Within HSE06 on r2SCAN+rVV10 geometries, the AbbA BccB-stacked GaSe-type In₂SSe bilayer, upper layer Se-In-In-S and lower layer S-In-In-Se from the bottom (sites lettered from the bottom, anions in capitals) (remark: not checked against measurements) is found to have an average electrostatic potential at the top-layer atoms relative to the bottom-layer atoms of -5.2 mV.
Within rev-vdW-DF2 with spin-orbit coupling, a bilayer of HfSSe (Se-Hf-S from the bottom) on HfSSe (S-Hf-Se from the bottom) in AbC AcB stacking (sites lettered from the bottom, anions in capitals) (remark: not checked against measurements) is found to have an average electrostatic potential at the top-layer atoms relative to the bottom-layer atoms of 70.5 mV.